First-principles data

Q: What does r²SCAN give for CoIr3 [Pm-3m, no. 221]?
A: The formation energy is 0.0 eV per atom.

Task: estimate the r²SCAN+rVV10 result for trizinc diphosphate [P1, no. 1].
Answer: formation energy -2.2 eV per atom
In the lab, Zn3(PO4)2 (phase not stated) shows a formation enthalpy of -2892 kJ/mol, or -2.306 eV/atom (298 K).

Task: estimate the r²SCAN result for CaPoO3 [R-3, no. 148].
Answer: formation energy -2.0 eV per atom

Task: estimate the r²SCAN+rVV10 result for zinc-blende cadmium(II) telluride [F-43m, no. 216].
Answer: formation energy -0.5 eV per atom
When CdTe (F-43m) is measured, the formation enthalpy is -92 kJ/mol (298 K).

Task: estimate the r²SCAN result for ErZrRu2 [P4/mmm, no. 123].
Answer: formation energy -0.6 eV per atom

Q: What does r²SCAN give for lanthanum dialuminide [P6/mmm, no. 191]?
A: The formation energy is -0.5 eV per atom.
Experimentally, LaAl2 (Fd-3m) has a formation enthalpy of -150.7 kJ/mol.

Q: What does r²SCAN give for tripotassium orthovanadate [Pnma, no. 62] (non-spin-polarized)?
A: The formation energy is -2.4 eV per atom.

Task: estimate the r²SCAN result for PbSn(BO3)2 [R-3, no. 148].
Answer: formation energy -2.1 eV per atom

Q: What does GGA-PBE give for BaNiSn3 [I4mm, no. 107]?
A: The formation energy is -0.5 eV per atom.

Task: estimate the r²SCAN+rVV10 result for cubic perovskite CsCaF3 [Pm-3m].
Answer: formation energy -3.8 eV per atom

Q: What does r²SCAN give for CaCuAl2 [Cmcm, no. 63]?
A: The formation energy is -0.4 eV per atom.

Q: What does r²SCAN give for Ba3Dy4O9 [R32, no. 155]?
A: The formation energy is -3.5 eV per atom.

Task: estimate the r²SCAN result for Sr3Zn2O4Cl2 [I4/mmm].
Answer: formation energy -2.4 eV per atom

Task: estimate the r²SCAN result for NiRuP [F-43m, no. 216].
Answer: formation energy -0.6 eV per atom

Q: What does HSE give for Th3O4NF [P3m1, no. 156]?
A: The formation energy is -3.7 eV per atom.

Q: What does r²SCAN give for LaOsGe [P4/nmm, no. 129]?
A: The formation energy is -0.5 eV per atom.